Simulation summary

stage-1 RbC8, ε_[010] = +1.2%, uniaxial
functional: r2SCAN
cell parameter a: 4.947 Å
b: 8.687 Å
c: 22.54 Å
ρ_calc: 2.490 g/cm^3
mean NN distance: 1.623 Å
shortest bond length from Rb to its first coordination sphere: 3.161 Å
experimental value: RbC8 (KC8 type, Fddd): a = 4.94, c = 22.73 Å (on the paper's own axes)